First-principles data

Task: estimate the PBE+D3(BJ) result for 2H-SnS2 (P-3m1) (+2.4% biaxial strain in the (0001) plane).
Answer: perpendicular strain ε<sub>⊥</sub> along the (0001) normal -2.357 %

Q: What does mBJ give for tetragonal indium aluminum fluoride InAl<sub>2</sub>F<sub>9</sub> (P4/mmm) (at 1.5 gigapascals)?
A: The theoretical band gap is 8.5 eV.

Task: estimate the rigid-ion Morse (force field) result for tetragonal barium titanium tin oxide Ba<sub>2</sub>TiSnO<sub>6</sub> (P4mm) (+1% equibiaxial strain in (001)) (remark: doubtful).
Answer: mean atomic volume 14 Å^3/atom

Task: estimate the DFT-PBEsol result for monoclinic cobalt platinum nickel silicide CoPt<sub>2</sub>NiSi<sub>4</sub> (Pm) (-2% equibiaxial strain in (010)).
Answer: strain energy 6.866 meV per atom and mean biaxial stress (tension positive) -4.441 GPa